Computed values

otherwise H-covered Si(001)-2×1, band of the rock of SiH3 bonded to Si (mixed with the motion of the slab's own bonds; 4 modes per cell) at the reacting site after the step Si2H6(g) → SiH3* + SiH3* (at the two atoms of one dimer (bare Si and bare Si)), 2.4 nm² cell
functional: DFT-PBEsol
remark: the product may have lower forms
intensity-weighted centroid of the harmonic frequencies: 490 cm-1

PdAsSe (space group P213, #198), r2SCAN lattice parameters and atomic positions
functional: r2SCAN + Boltzmann transport with a constant relaxation time
remark: this method missed its lab check on Hall coefficients for a constant mean free path; the mean Hall coefficient's sign depends on the scattering that is assumed
low-field ordinary Hall constant at 295 K (positive if hole-like): -2.71 ×10⁻¹⁰ m³/C

(101)-oriented α-cristobalite SiO2 with a single-silanol surface concentration of 4.9 × 10¹⁴ cm⁻², adsorbed product of the step O-H* + O-Hf(NEtMe)3* → (O)2Hf(NEtMe)2* + HNEtMe (earlier: Hf(NEtMe)4 binds at O-H and loses NEtMe as HNEtMe), areal coverage of 0.61 per square nanometer
functional: r2SCAN on r2SCAN+rVV10 geometries
remark: the product may have lower forms
adsorbate-induced VL shift vs. the surface before adsorption: -0.61 eV

a 3-atom Mo cluster on bare WC(0001), ending in W, lowest form found, unreacted with the surface
functional: r2SCAN+rVV10
remark: this method missed its lab check
energy per atom to break the cluster up completely into isolated adatoms on the surface: 0.27 eV
energy to remove one atom from the cluster as an isolated adatom: 0.60 eV
energy per atom above the bulk-metal reference: 1.14 eV
binding energy per atom relative to free atoms (positive = bound): 4.84 eV